| formula | space group | case | method | remark | result |
|---|---|---|---|---|---|
| N2 on the bare In2O3(111) surface, bixbyite structure | - | coverage 0.56 per nm², intact | HSE06-D3//r²SCAN+rVV10 | - | adsorption energy (negative if bound) -0.23 eV |
| BF3 on pristine hexagonal wurtzite ZnO(10-10) | - | coverage 0.75 per nm², intact | ωB97M-V//r²SCAN+rVV10 | not checked against measurements | adsorption energy (negative if bound) -1.96 eV |
| In–P bond oxidation in In(OH)2(H2O)-PH2 (InP cluster model) by aqueous Cl2 | - | 3 further explicit waters, etchant at 1 mol/L, multistep oxidation | PBE0-D3(BJ)/SMD//B3LYP-D4 | this method missed its lab check; the change with temperature is unreliable; a lower path may exist; the metal has fewer neighbors than in many solids, so may react far more easily than its film; the metal may hold too few waters; ωB97M-V's barriers on metals are below measured ones | log10 k (Eyring, per bond, k in s⁻¹, 80 °C, 1 M etchant) 11.2 |
| aqueous-phase rupture of the Ge–O linkage in Ge(OH)2F-OSiH3, a cluster mimicking the oxide on SiGe, by the OH⁻ anion | - | 3 further explicit waters, etchant at 1 mol/L, an alternative to the lowest path found, associative path | r²SCAN-D4/SMD//B3LYP-D4 | this method missed its lab check | free energy of activation ΔG_act (25 °C, max. rise from reactants or any prior minimum) 45.2 kJ mol⁻¹ |
| Rh atom inserted into amorphous Si2N2O | - | mean over cells' lowest sites | DD-PBE0 on r²SCAN geometries | not checked against measurements; a learned potential made the glass; the guest binds to a flaw of the glass in some cells | (+2/+1) level relative to the valence band maximum 1.36 eV; (+1/0) level relative to the valence band maximum 2.11 eV; (0/-1) level relative to the valence band maximum 3.10 eV |
| electron-impact dissociative ionization of gaseous TaCl4(Me-amd) to neutral TaCl4 and a rearranged Me-amd⁺ cation, with 2 electrons leaving | - | Me-amd: N,N'-dimethylacetamidinato | ωB97M-V//ωB97X-D3(BJ) | not checked against measurements | 0 K thermochemical threshold energy 12.18 eV |
| Br at the Cu(111)/β-Si3N4(0001) coincidence interface | - | one solute atom per 0.50 nm², matched at 9:1 surface cells, rotated by 0°, Si3N4 strained by -0.3% and -0.3% | RPBE | not checked against measurements; an idealized interface, with no sites tried inside the Si3N4 | ΔE_seg for the most stable segregation site, bulk Cu substitutional reference (negative = attractive) -1.33 eV |
| anatase (TiO2) | - | V_Ti defect, net spin 1 μB at charge -3 and 0 μB at charge -4 | r²SCAN + one-dimensional multiphonon theory with HSE06 coupling | one charge is never the lowest (negative U); such values missed their lab check badly, and real capture can be far faster | electron-capture cross section of the -3 charge state at 300 K, direct multiphonon process 1.9e-20 cm² |
| reaction TaF4(NH2)(g) → TaF4(g) + NH2(g) | - | - | CCSD(T)//ωB97X-D3(BJ) | not checked against measurements | bond dissociation energy at 0 K 4.23 eV |
| amorphous In-Ga-Zn-O (In:Ga:Zn = 1:1:2) | - | Zn atom (bonded to 4 O at 1.94 to 1.97 Å), defect-free, quenched sample 7 | HSE06 on r²SCAN geometries | such values missed their lab check; a learned potential made the glass; the sign means little, as η is near 1 | zinc-67 quadrupolar coupling C_Q 16.2 MHz |
| non-crystalline HfO2 on top of a single WS2 monolayer | - | O atom (bonded to 4 Hf at 2.11 to 2.34 Å; 2.4 Å from the defect's centre; 4.7 Å into the amorphous HfO2 from the interface) at an O vacancy (charge +2; 5.2 Å into the amorphous HfO2 from the interface) in a stack | r²SCAN ΔSCF on HSE06+D3(BJ) geometries | atoms' shifts narrowly missed their lab check; one small model of the interface; includes a wider rearrangement of the stack | O 1s core-level shift relative to the same atom in the defect-free structure 0.94 eV |
| HfO2 (amorphous) | - | reaction Hf-O + H2S → Hf-SH + H-O of one molecule with one Hf-O bond, at one 2.01 Å bond picked as typical, with the attacked Hf bonded to 5 O, and the leaving O to 3 Hf at angles of 104° and 137° to the bond, before the molecule comes | r²SCAN+rVV10 | a learned potential made the glass | atoms-in-molecules (AIM) charge on the Hf undergoing attack 2.60 e; q_Bader(leaving O) -1.30 e |
| Ti2AlN (titanium aluminum nitride) | P6_3/mmc, #194 | MAX-phase structure, in shear on (0001) along [2-1-10], other stresses relaxed | r2SCAN | - | ΔV/V0 at shear strain γ = 15.4% 1.6 %; ΔV/V0 at shear strain γ = 17.5% 2.0 %; ΔV/V0 at shear strain γ = 21% 2.5 % |
| GaAlAs2 in the P-4m2 structure with 1.56% substitution of As by O (3.4×10²⁰ cm⁻³) | - | ordered alloy, periodic array of neutral dopants, at the undoped r2SCAN lattice, site symmetry mm2 | r2SCAN | not checked against measurements; another form is close in energy, and other methods may prefer it | average linear lattice strain if the cell were allowed to relax -0.113 %; eigenstrain along the c axis 0.168 %; relative change in lattice parameter perpendicular to c at zero stress -0.253 %; lattice strain Δa/a0 normalised by the number of dopant atoms per unit volume -3.31 Å³; calculated energy gap change attributable purely to doping-induced lattice strain 0.003 eV |
| regular Al–O bond near the a-Al2O3/SnO(001) interface | - | 0.4 Å into the amorphous Al2O3 from interface 1, total charge 0, reaction: Al-O + HF → Al-F + H-O | RPBE | one path at one site in one model; the bonds that change differ from those named; an end point may not be fully relaxed; may include a change elsewhere in the stack; more than one step, with one saddle converged; HSE06 and r2SCAN have different tops; not checked against measurements | energy of the transition state relative to the final state 0.99 eV |
| WC (tungsten carbide) | P-6m2, #187 | Br bound to the C vacancy, Br next to 6 W and 8 C | PBEsol on rescaled r²SCAN geometries | not checked against measurements; the small cell strains the interstitial, raising its energy | binding energy of interstitial bromine to the vacancy excluding ZPE (positive for attraction) 7.48 eV; Br–vacancy binding energy (relative to interstitial Br, positive for attraction, with r2SCAN ZPE correction) 7.48 eV |